Calculated properties

crystal  case  theory  remark  result
Al(111)/w-Al0.67Sc0.33N(0001)/Al(111) capacitor in short circuit  8 cation planes thick, ordered alloy with zigzag chains of the rarer cation, fcc Al strained to fit the film, abrupt single-domain model, polarized from bottom to top, with one N vacancy in the layer of cation plane 7 from the bottom, one per 55 Å², neutral cell  r2SCAN+rVV10  not checked against measurements; an electrode reconstructed  distance from the emptied site to the nearest Sc (after relaxation) 2.09 Å; distance from the emptied site to the nearest Al (after relaxation) 1.92 Å
a shorted capacitor of wurtzite Al0.67Sc0.33N (0001) between Ir(111) electrodes  8 cation planes thick, ordered alloy with zigzag chains of the rarer cation, fcc Ir strained to fit the film, abrupt single-domain model, polarized from bottom to top, with one N vacancy in the outermost layer at the bottom interface, one per 55 Å², neutral cell  r2SCAN+rVV10  not checked against measurements  distance from the emptied site to the nearest Sc (after relaxation) 2.34 Å; distance from the emptied site to the nearest N (after relaxation) 2.82 Å; distance from the emptied site to the nearest Ir (after relaxation) 1.71 Å; distance from the emptied site to the nearest Al (after relaxation) 1.76 Å